Calculated properties

MnBr2 (P-3m1, #164) was studied in rev-vdW-DF2 (remark: in its own antiferromagnetic order), where its net moment equals 0.00 μB per atom.